First-principles data

| Formula | Space group | Method | Formation energy per atom [eV per atom] |
|---|---|---|---|
| Au4Cu2Pd3Sb3 | P3m1, trigonal | PBE | 0.1 |